| formula | case | functional | remark | result |
|---|---|---|---|---|
| near-interface O vacancy with added NH, for a-HfO$_2$ on a-InGa$_3$Zn$_2$O$_8$ | 0.2 Å into the amorphous HfO2 from interface 1 | TASK | one site in one model; one charge is only metastable; the glass itself may hold the carrier; the passivant doesn't stay bonded at the defect; includes a wider rearrangement of the stack; the same calculation in HSE06 missed its lab check | thermodynamic charge-state transition energy (+6/+5) measured from the valence band top of amorphous InGa$_3$Zn$_2$O$_8$ 0.22 eV |
| Fe_Ga defect near the interface between amorphous Al$_2$O$_3$ and the amorphous InGa$_3$Zn$_2$O$_8$ beneath it | 0.4 Å into the amorphous InGa3Zn2O8 from interface 1, at a site bonded to 4 O | HSE06 | one site in one model; includes a wider rearrangement of the stack; not converged with the cell's size; an unsure charge correction | thermodynamic charge-state transition energy (+2/+1) measured from the valence band top of amorphous InGa$_3$Zn$_2$O$_8$ 1.06 eV; E$_{CBM}$(a-InGa$_3$Zn$_2$O$_8$) − ε(+2/+1) 1.80 eV; thermodynamic charge-state transition energy (+2/+1) measured from the valence band top of amorphous Al$_2$O$_3$ 0.80 eV; E$_{CBM}$(a-Al$_2$O$_3$) − ε(+2/+1) 4.64 eV |